With rev-vdW-DF2//r2SCAN+rVV10, we obtain for the removal of one surface atom as SiF2(g) on Si(110) with one H on every top Si atom after H→F exchange of 4.8 per nm² (1.25 nm² cell) (remark: not checked against measurements; an upper bound) an E_rem, lowest value among the sites found, any ligands sourced from the surface of 3.98 eV.
With rev-vdW-DF2//r2SCAN+rVV10, we obtain for the removal of one surface atom as H2O(g) on initially clean m-ZrO2(-111) with an adsorbed HBr density of 1.5 × 10¹⁴ cm⁻² (1.33 nm² cell) (remark: not checked against measurements; an upper bound) an E_rem, lowest value among the sites found, any ligands sourced from the surface of 2.49 eV.
Calculations on the removal of one surface atom as HfF4(g) on initially adsorbate-free monoclinic HfO2(001) (restructured, HF uptake of 17.1 molecules nm⁻²) (1.05 nm² cell) with rev-vdW-DF2//r2SCAN+rVV10 (remark: not checked against measurements; a rebuilt layer, which a real surface needn't reach; an upper bound) yield an E_rem, lowest value among the sites found, any ligands sourced from the surface of 2.49 eV.
With rev-vdW-DF2//r2SCAN+rVV10, we obtain for the removal of one surface atom as InH3(g) on InP (110) surface, bare before adsorption, with 5.4 × 10¹⁴ H atoms/cm² adsorbed (1.47 nm² cell) (remark: not checked against measurements; an upper bound) an E_rem, lowest value among the sites found, any ligands sourced from the surface of 3.60 eV.